Computed values

When a (010) slab of monoclinic TlInF<sub>3</sub> in C2/m (4.4 Å film) is calculated with HISS, the computed E<sub>g</sub>^dir is 4.838 eV.

We ran r²SCAN+SOC on a germanium-for-silicon substitution in tetragonal triuranium silicide (12.5% Ge) and found that its average DOS within approximately ±0.4 eV of the Fermi level is 2.000 states/eV per atom.

When a neutral N interstitial in Au5SiSb in P4/mmm (28-atom cell) is calculated with MS1, the average DOS within approximately ±0.4 eV of the Fermi level is 0.291 states/eV per atom.

When a cadmium-for-scandium substitution in tetragonal ScTa<sub>2</sub>Al<sub>4</sub> in I4/mmm (1 in 4) is calculated with PET-MAD-S 1.6 (machine-learned potential), the substitution energy E<sub>sub</sub> is 2.60 eV.

When a two-dimensional structure of monoclinic MgSn<sub>3</sub>O<sub>4</sub> in C2/m (2 layers) is calculated with DFT-r2SCAN, the CBM depth below vacuum is 2.99 eV.

We ran BEEF-vdW on the (001) surface of PtSn4 in P4/nbm (11.2 Å film) (remark: doubtful: it includes the strain energy of another functional's geometry) and found that its specific surface energy is 0.38 J/m2.

We ran BEEF-vdW on a (100) slab of tetragonal YTi<sub>2</sub>Co<sub>2</sub> in I4/mmm (8.2 Å film) and found that its average DOS within approximately ±0.2 eV of the Fermi level is 1.241 states/eV per atom.

We ran DFT-PBEsol on Lu substituting for La in LaPtAuAl5 in Imm2 (1 in 4) and found that its substitution energy E<sub>sub</sub> is 0.88 eV.